Calculated properties

Q: What does r2SCAN+rVV10 give for LaPb2KSe4 (P2/m, no. 10)?
A: The nearest-neighbour La–Se distance is 3.00 Å, the nearest-neighbour Pb–Se distance is 3.03 Å and the nearest-neighbour K–Se distance is 3.13 Å.

Q: What does r2SCAN+rVV10 give for Sn3Te4 (C2/m) (remark: metallic, and in good metals electrons carry most of the heat)?
A: The K/μ is 3.37, the longitudinal speed of sound is 2.68 km/s, the shear-wave speed cs is 1.24 km/s, the mean sound velocity vm is 1.39 km/s, the characteristic Debye temperature Θ is 131 K and the minimum lattice thermal conductivity κ_min is 0.29 W/(m·K).

Q: What does DFT (r2SCAN) give for PtMn2Zr6 (Immm, no. 71)?
A: The net magnetic moment μ is 0.26 μ_B/atom.

Task: estimate the r2SCAN+U result for BaLa2Co3O9 (Cm).
Answer: average partial charge on barium by Bader partitioning 1.57 e, average partial charge on lanthanum by Bader partitioning 2.18 e, average partial charge on cobalt by Bader partitioning 1.66 e and average partial charge on oxygen by Bader partitioning -1.21 e

Q: What does DFT (r2SCAN) give for Sn3Zn3Y2 (Pmmm, no. 47)?
A: The plasma energy ħω_p is 5.33 eV, the root mean square (RMS) electron velocity on the Fermi surface is 8.01 ×10⁵ m/s, the electrical resistivity times electron MFP is 15.0 ×10⁻¹⁶ Ω m², the min. plasma freq. is 5.15 eV, the Drude plasma energy (maximum over directions) is 5.64 eV and the resistivity–mean free path product along the best axis is 13.4 ×10⁻¹⁶ Ω m².

Task: estimate the r2SCAN+rVV10 result for IrBa6O2 (C2/m, no. 12).
Answer: bulk modulus 11 GPa

Task: estimate the DFT (r2SCAN) result for Sr4CaH10 (R-3m).
Answer: number of electrons in occupied 1s states per H atom 1.7 and occupied H 1s band center relative to the valence band maximum -2.56 eV

Task: estimate the DFT (r2SCAN) result for Pd8Ge2As (C2/m, no. 12).
Answer: 11 component of the elastic stiffness tensor in Voigt notation 193 GPa, 12 component of the elastic stiffness tensor in Voigt notation 131 GPa, 13 component of the elastic stiffness tensor in Voigt notation 131 GPa, 22 component of the elastic stiffness tensor in Voigt notation 231 GPa, 23 component of the elastic stiffness tensor in Voigt notation 160 GPa and 33 component of the elastic stiffness tensor in Voigt notation 201 GPa

Q: What does DFT (r2SCAN) give for MgB2O4 (magnesium metaborate) (Pbcn, no. 60)?
A: The enthalpy of formation is -2.69 eV atom⁻¹.

Q: What does DFT (r2SCAN) give for GaIn4RhSc (P4/mmm, no. 123)?
A: The cell volume per atom is 20.9 A^3/atom.

Q: What does r2SCAN+rVV10 give for C7H6Cl3NO3 (P212121, no. 19)?
A: The cell volume per atom is 11.4 A^3/atom.

Q: What does r2SCAN+rVV10 give for MnK2Sb2Se6 (C2/m, no. 12)?
A: The plasma energy ħω_p is 1.88 eV, the root mean square (RMS) electron velocity on the Fermi surface is 2.93 ×10⁵ m/s, the electrical resistivity times electron MFP is 46.3 ×10⁻¹⁶ Ω m², the min. plasma freq. is 0.47 eV, the Drude plasma energy (maximum over directions) is 2.35 eV and the resistivity–mean free path product along the best axis is 30.3 ×10⁻¹⁶ Ω m².

Q: What does r2SCAN+rVV10 give for CuGaTeSe (I212121)?
A: The conduction-band effective mass is 0.09 m0.

Q: What does DFT (r2SCAN) give for TcTa (Pm-3m, no. 221)?
A: The plasma energy ħω_p is 5.41 eV, the root mean square (RMS) electron velocity on the Fermi surface is 9.20 ×10⁵ m/s and the electrical resistivity times electron MFP is 15.4 ×10⁻¹⁶ Ω m².

Task: estimate the DFT (r2SCAN) result for LaRhPdSn (P-6m2).
Answer: lightness (L*) 74, CIELAB a* 3, yellowness (b*) 3 and C* (CIELAB color) 5

Task: estimate the r2SCAN+rVV10 result for ScLaC (Pmmn, no. 59).
Answer: magnitude of the Sc quadrupole coupling constant 31.9 MHz, highest pure quadrupole resonance frequency of scandium 6.79 MHz, Vzz(C) -0.60 ×10²¹ V/m² and asymmetry parameter η of the C EFG tensor 0.80